compound & method & remark & result & observed \\
\hline
In0.4375Ga0.5625As/In0.3125Al0.6875As on In0.625Al0.375P(110) & HSE06 with spin–orbit coupling & - & electron barrier from the first layer into the second 0.594 eV; hole barrier from the first layer into the second 0.400 eV; computed first layer's gap 0.785 eV; computed second layer's gap 1.778 eV & - \\
ZrSi2 on Si(001), with interfacial In & DFT (r2SCAN) & - & interface energy 1.08 J/m² & - \\
TiSi on Si(001), with interfacial Hf & DFT (r2SCAN) & - & interface energy 1.22 J/m² & - \\
orthorhombic Ag3Sn(100) grown on hexagonal AlN(10-10) & r2SCAN+rVV10 & - & shortest distance across 2.21 Å; interface dipole 0.32 eV & - \\
crystalline Zr3W/a-Al2O3 gate stack & r2SCAN with HSE06 band edges & a learned potential made the glass; doubtful & hole barrier 4.745 eV & - \\
Fm-3m VN(100) on I4/mmm MoSi2(001) & r2SCAN+rVV10 & - & work of separation 1.66 J/m²; shortest distance across 1.81 Å; contact potential -0.84 eV & - \\
Cr(110)/corundum-structured Ga2O3(01−12) & r2SCAN+rVV10 with HSE06 band edges & - & electron barrier 0.69 eV & - \\
film of a-La0.7Ga0.3O1.5 on 4H-SiC & r2SCAN with hybrid band edges & a learned potential made the glass & hole barrier 2.057 eV & - \\
Fddd SrN6(001) on P212121 BaGeO3(001) & r2SCAN+rVV10 & - & work of separation 0.57 J/m²; shortest distance across 2.47 Å; interface dipole 2.28 eV & - \\
WIr on AlN(10-10) & r2SCAN with HSE06 band edges & this method failed its lab check & electron barrier 3.04 eV; hole barrier 2.57 eV & - \\
P63/mmc Ti2AlC(0001) on P4/nmm LaOCl(001) & r2SCAN+rVV10 with HSE06 band edges & this method failed a lab check: a barrier's change between two metals on one substrate & electron barrier 1.01 eV; hole barrier 4.59 eV & - \\
trigonal NiTe2(0001) grown on hexagonal WSe2(0001) & r2SCAN+rVV10 & - & shortest distance across 3.65 Å; interface dipole 0.10 eV & - \\
Ni(111)/diamond-structured C(111) & r2SCAN+rVV10 & this method failed its lab check & work of separation 2.25 J/m²; work of adhesion (at most twice the metal's surface energy) 2.25 J/m²; contact angle 95 degrees & Ni on C (graphite): work of adhesion = 2.63 J/m² (1823 K, liquid metal, contact angle) \\
hexagonal AlN(10-10) grown on hexagonal Ru(10-10) & r2SCAN+rVV10 & an idealized interface; this method failed its lab check & inverse interface capacitance with relaxed ions -1.6 m²/F; added equivalent oxide thickness with relaxed ions -0.6 Å & - \\
largely disordered BaTi/a-HfO2 gate stack, interfacial oxygen 2 nm⁻² & r2SCAN with HSE06 band edges & a learned potential made the glass; doubtful & hole barrier 4.614 eV & - \\
β-(Al0.25Ga0.75)2O3/β-Al1.25In0.5Ga0.25O3 grown on β-(Al0.25Ga0.75)2O3(010) & a dielectric-dependent hybrid with spin–orbit coupling & this method failed a lab check: barrier for holes & hole barrier from the first layer into the second 0.196 eV & - \\
L12 CuAu3(111) grown on hexagonal BaAgSb(0001) & r2SCAN+rVV10 & - & shortest distance across 3.19 Å; interface dipole 3.63 eV & - \\
Pt3Co/a-Al2O3 gate stack & DFT (r2SCAN) & a learned potential made the glass; this method failed a lab check: effective work function on HfO₂ & effective work function 5.105 eV & - \\
P21/m MoTe2(001) on Cmce KO(111) & r2SCAN+rVV10 & this method failed a lab check: work of separation & work of separation 0.38 J/m² & - \\
orthorhombic Ca2SiO4(100)/monoclinic Ba3As14(010) & r2SCAN+rVV10 with HSE06 band edges & - & valence offset (film less substrate) -3.18 eV; conduction offset (film less substrate) 0.99 eV & - \\
BL Hf3Se2 & r2SCAN+rVV10 & this method failed a lab check: work of separation & work of separation 0.499 J/m² & - \\
Ir(001)/Li2CO3(001) & r2SCAN+rVV10 with HSE06 band edges & - & electron barrier 4.80 eV & - \\
crystalline Ru3Ir/a-ZrO2 gate stack, interfacial oxygen 7 nm⁻² & r2SCAN with HSE06 band edges & a learned potential made the glass; doubtful & hole barrier 2.411 eV & - \\
AlAs0.8125P0.1875/In0.5Ga0.5P on GaAs(001) & HSE06 with spin–orbit coupling & - & electron barrier from the first layer into the second 0.133 eV; hole barrier from the first layer into the second -0.153 eV; computed first layer's gap 1.959 eV; computed second layer's gap 1.940 eV & - \\